Simulation summary

Q: What does r²SCAN give for AtBiO6Ra (P312, trigonal)?
A: The 2p-projected electron count per O site in the occupied bands is 5.0 and the occupied O 2p band centre relative to the VBM is -2.39 eV.

Task: estimate the r²SCAN result for CoNiZnSn (F-43m).
Answer: 5s-projected electron count per Sn site in the occupied bands 1.5, tin 5s band centre (filled states only, Fermi level at zero) -8.90 eV, 5p-projected electron count per Sn site in the occupied bands 3.4 and tin 5p band centre (filled states only, Fermi level at zero) -4.46 eV

Q: What does r²SCAN+rVV10 give for BaLaAsO (Pmc21)?
A: The 5p-projected electron count per Ba site in the occupied bands is 5.9, the occupied Ba 5p band centre relative to the VBM is -13.09 eV, the 5d-projected electron count per La site in the occupied bands is 1.6, the occupied La 5d band centre relative to the VBM is -2.45 eV, the 4f-projected electron count per La site in the occupied bands is 0.2 and the occupied La 4f band centre relative to the VBM is -2.03 eV.

Q: What does r²SCAN give for the Mg-Ir compound Mg3Ir (P6_3/mmc, hexagonal)?
A: The 5d-projected electron count per Ir site in the occupied bands is 8.9 and the iridium 5d band centre (filled states only, Fermi level at zero) is -2.22 eV.

Q: What does r²SCAN give for YbTa2B6 (P6/mmm)?
A: The 5d-projected electron count per Yb site in the occupied bands is 2.0, the ytterbium 5d band centre (filled states only, Fermi level at zero) is -4.20 eV, the 4f-projected electron count per Yb site in the occupied bands is 13.5, the ytterbium 4f band centre (filled states only, Fermi level at zero) is -0.43 eV, the 5d-projected electron count per Ta site in the occupied bands is 3.9 and the tantalum 5d band centre (filled states only, Fermi level at zero) is -4.69 eV.

Q: What does r²SCAN give for AsLuSe (Pnma, orthorhombic)?
A: The 5d-projected electron count per Lu site in the occupied bands is 2.0, the 4f-projected electron count per Lu site in the occupied bands is 14, the lutetium 4f band centre (filled states only, Fermi level at zero) is -5.00 eV, the 4s-projected electron count per As site in the occupied bands is 1.6, the arsenic 4s band centre (filled states only, Fermi level at zero) is -10.91 eV and the 4p-projected electron count per As site in the occupied bands is 3.4.

Task: estimate the r²SCAN+rVV10 result for C3H5NO3 (P2_1/c, monoclinic).
Answer: 2p-projected electron count per C site in the occupied bands 2.2, occupied C 2p band centre relative to the VBM -5.33 eV, 1s-projected electron count per H site in the occupied bands 0.6, occupied H 1s band centre relative to the VBM -5.86 eV, 2p-projected electron count per O site in the occupied bands 4.7 and occupied O 2p band centre relative to the VBM -3.14 eV

Task: estimate the r²SCAN+rVV10 result for KAg2Br3 (potassium silver bromide) (Pmmn, orthorhombic).
Answer: 3p-projected electron count per K site in the occupied bands 6.0, occupied K 3p band centre relative to the VBM -13.05 eV, 4d-projected electron count per Ag site in the occupied bands 9.9, occupied Ag 4d band centre relative to the VBM -2.41 eV, 4p-projected electron count per Br site in the occupied bands 5.6 and occupied Br 4p band centre relative to the VBM -2.61 eV